Calculated properties

With PBEsol, we obtain for cubic ordered Ta₀.₂₅Nb₀.₇₅(110) surface in Fm3̄m, cubic (film thickness 7.0 Å) a density of states within about 0.2 eV of the Fermi level of 1.394 states/eV per atom.
With PBE, we obtain for NiS in Fm-3m a density of states within about 0.2 eV of the Fermi level of 0.660 states/eV per atom and a mean Fermi velocity of 6.871 10⁵ m/s.
With LDA, we obtain for fcc ruthenium(001) surface (film thickness 9.4 Å) a density of states within about 0.2 eV of the Fermi level of 1.470 states/eV per atom.
Calculations on hexagonal RhAl₃ in P6̄m2, hexagonal with PBEsol yield a density of states within about 0.2 eV of the Fermi level of 0.484 states/eV per atom.
With PBEsol, we obtain for a (111) film of NbCd₃ (approx. thickness 12 Å, Pb instead of the outermost Cd) a density of states within about 0.2 eV of the Fermi level of 0.626 states/eV per atom.
Calculations on CsCl-type iron monoaluminide(110) surface (film thickness 6.1 Å) with PBE+rVV10L yield a density of states within about 0.2 eV of the Fermi level of 1.274 states/eV per atom, a spin polarisation near the Fermi level of -70.07 % and a largest spin moment on one atom of 1.977 μB.
Calculations on ThCr2Si2-type LaPd₂As₂(100) surface (film thickness 6.4 Å) with RPBE (remark: doubtful) yield a density of states within about 0.2 eV of the Fermi level of 0.477 states/eV per atom.
With PW91, we obtain for AgInTe2 in R3m a density of states within about 0.2 eV of the Fermi level of 0.475 states/eV per atom and a mean Fermi velocity of 6.189 10⁵ m/s.
Calculations on trigonal TaNbC(112̄0) surface in P3m1, trigonal (film thickness 4.7 Å) with r²SCAN yield a density of states within about 0.2 eV of the Fermi level of 0.776 states/eV per atom.
With PBEsol, we obtain for rhombohedral CoPd(101̄0) surface in R3̄m, rhombohedral (film thickness 3.8 Å) a density of states within about 0.2 eV of the Fermi level of 1.392 states/eV per atom, a spin polarisation near the Fermi level of -77.60 % and a largest spin moment on one atom of 2.023 μB.
With r²SCAN+rVV10, we obtain for a sheet of tetragonal Ti₂CTe₂ in I4/mmm, tetragonal (2L) a density of states within about 0.2 eV of the Fermi level of 0.771 states/eV per atom.
Calculations on a (11-20) film of tantalum nitride (approx. thickness 10 Å, Nb instead of the outermost Ta) with PBEsol yield a density of states within about 0.2 eV of the Fermi level of 0.434 states/eV per atom.
Calculations on the (11-20) surface of BaZrPI in R3m (4.1 Å film) with PBE yield a density of states within about 0.2 eV of the Fermi level of 1.121 states/eV per atom.
With PW91, we obtain for the (11-20) surface of TiAs in P63/mmc (7.3 Å film) a density of states within about 0.2 eV of the Fermi level of 0.849 states/eV per atom.
With rVV10, we obtain for a sheet of rhombohedral SnMgTiTe₄ in R3m, rhombohedral (1 monolayer) a density of states within about 0.2 eV of the Fermi level of 0.530 states/eV per atom, a spin polarisation near the Fermi level of 55.96 % and a largest spin moment on one atom of 0.464 μB.
With r²SCAN, we obtain for hexagonal ZnAg₃(0001) surface in P6₃/mmc, hexagonal (film thickness 11.6 Å) (remark: doubtful) a density of states within about 0.2 eV of the Fermi level of 0.326 states/eV per atom.
Calculations on NaCl-type hafnium carbide(001) surface (film thickness 13.8 Å) with WC yield a density of states within about 0.2 eV of the Fermi level of 0.126 states/eV per atom.
With r²SCAN, we obtain for orthorhombic TiTaSi₄(110) surface in F222, orthorhombic (film thickness 8.3 Å) a density of states within about 0.2 eV of the Fermi level of 0.487 states/eV per atom.
Calculations on orthorhombic PdPtGe₂(100) surface in Pmn2₁, orthorhombic (film thickness 3.6 Å) with PBEsol yield a density of states within about 0.2 eV of the Fermi level of 0.391 states/eV per atom.
With PBE, we obtain for orthorhombic SrAg₂(110) surface in Imma, orthorhombic (film thickness 6.2 Å) a density of states within about 0.2 eV of the Fermi level of 0.412 states/eV per atom.
With PBE+rVV10L, we obtain for δ1-molybdenum mononitride(112̄0) surface (film thickness 7.2 Å) a density of states within about 0.2 eV of the Fermi level of 0.683 states/eV per atom.
Calculations on a sheet of 2H-lanthanum dibromide (1 monolayer) with LDA yield a density of states within about 0.2 eV of the Fermi level of 1.466 states/eV per atom.
Calculations on orthorhombic platinum silicide(100) surface in Pnma, orthorhombic (film thickness 11.2 Å) with PBE yield a density of states within about 0.2 eV of the Fermi level of 0.279 states/eV per atom.
Calculations on orthorhombic ordered W₀.₅Mo₀.₅ in Cmmm, orthorhombic with PBEsol yield a density of states within about 0.2 eV of the Fermi level of 0.526 states/eV per atom and a mean Fermi velocity of 7.993 10⁵ m/s.
Calculations on orthorhombic ordered W₀.₇₅Mo₀.₂₅Si₂(010) surface in Immm, orthorhombic (film thickness 7.8 Å) with PBEsol yield a density of states within about 0.2 eV of the Fermi level of 0.537 states/eV per atom.
Calculations on epsilon-titanium hydride(101) surface (film thickness 5.1 Å) with r²SCAN yield a density of states within about 0.2 eV of the Fermi level of 0.601 states/eV per atom.
Calculations on a sheet of trigonal VSSe in P3m1, trigonal (4L) with PBEsol yield a density of states within about 0.2 eV of the Fermi level of 0.789 states/eV per atom.
Calculations on half-Heusler NiMnSb(110) surface in F4̄3m, cubic (film thickness 10.3 Å) with LDA yield a density of states within about 0.2 eV of the Fermi level of 0.354 states/eV per atom, a spin polarisation near the Fermi level of 66.10 % and a largest spin moment on one atom of 4.140 μB.
With AM05, we obtain for hexagonal Mg₃Au(0001) surface in P6₃/mmc, hexagonal (film thickness 8.5 Å) a density of states within about 0.2 eV of the Fermi level of 0.390 states/eV per atom.
Calculations on D022-TiGa₃(100) surface in I4/mmm, tetragonal (film thickness 7.5 Å) with PBE yield a density of states within about 0.2 eV of the Fermi level of 0.714 states/eV per atom.
With PBEsol, we obtain for a (0001) film of RuIr (~9 Å thick ({0001} of the parent hexagonal lattice), outermost Ir replaced by Rh) a density of states within about 0.2 eV of the Fermi level of 1.206 states/eV per atom.
Calculations on orthorhombic MgCuO₂(100) surface in Pmn2₁, orthorhombic (film thickness 5.0 Å) with PBE yield a density of states within about 0.2 eV of the Fermi level of 0.460 states/eV per atom, a spin polarisation near the Fermi level of -73.35 % and a largest spin moment on one atom of 0.592 μB.